DFT results

crystal	space group	case	theory	result
rhombohedral AuCuLa2	R-3m	on the lattice of La2PtAu	r²SCAN	(ρλ)_ab 19.16 10⁻¹⁶ Ω m²; c-axis resistivity–mean free path product 14.78 10⁻¹⁶ Ω m²
tetragonal Mo2Nb	P4/nmm	-	GGA-PBEsol	(ρλ)_ab 7.134 10⁻¹⁶ Ω m²; c-axis resistivity–mean free path product 8.659 10⁻¹⁶ Ω m²; Poisson's ratio (Voigt–Reuss–Hill average) 0.321; polycrystalline longitudinal sound velocity 6.187 km/s; polycrystalline shear wave velocity 3.176 km/s; elastic Debye temperature θ_D 420.2 K
WO2	Fm-3m	+1% biaxial strain in the (001) plane, other dimensions held	GGA-PBEsol	(ρλ)_ab 5.835 10⁻¹⁶ Ω m²; c-axis resistivity–mean free path product 5.435 10⁻¹⁶ Ω m²; energy relative to the unstrained structure 4.084 meV per atom; ⟨σ_∥⟩ (tension positive) 6.412 GPa
fcc aluminium	-	-3.6% uniaxial strain along [111]	GGA-PBEsol	(ρλ)_ab 4.824 10⁻¹⁶ Ω m²; c-axis resistivity–mean free path product 5.382 10⁻¹⁶ Ω m²
hexagonal close-packed zinc metal	-	started as Cmcm	r2SCAN+D3(BJ)	(ρλ)_ab 10.42 10⁻¹⁶ Ω m²; c-axis resistivity–mean free path product 7.365 10⁻¹⁶ Ω m²; energy with respect to the hexagonal close-packed structure 0.00 meV per atom
rhombohedral TiYN2	R-3m	-	r²SCAN	(ρλ)_ab 12.10 10⁻¹⁶ Ω m²; c-axis resistivity–mean free path product 9.884 10⁻¹⁶ Ω m²
trigonal AuBa2	P-3m1	-	r²SCAN	(ρλ)_ab 27.44 10⁻¹⁶ Ω m²; c-axis resistivity–mean free path product 22.94 10⁻¹⁶ Ω m²
rhombohedral AgLi	R-3m	-	GGA-PBEsol	(ρλ)_ab 8.018 10⁻¹⁶ Ω m²; c-axis resistivity–mean free path product 11.12 10⁻¹⁶ Ω m²